{"formula": "MgLa₂Y intermetallic", "sg": "#119", "case": "neutral magnesium-on-lanthanum antisite defect (site 2 of 2), 36 atoms/cell", "xc": "r²SCAN", "DOS near EF (about ±0.4 eV) [states/eV per atom]": 1.412}